baddeleyite (zirconia), vacancy–Ge complex (V_O–Ge_Zr), charge -1, spin 1/2, on the O site with 3 Zr at a mean 2.09 Å, about C1 symmetry, nucleus: Zr with 6 O at 2.04 to 2.28 Å, 2.89 Å from the atom with the most spin | r²SCAN on HSE06 geometries (remark: the isotropic part lacks core polarization; in a test radical the isotropic part was over 25% off the all-electron value) | ⁹¹Zr dipolar hyperfine term T (A∥ = a_iso + 2T) -10.3 MHz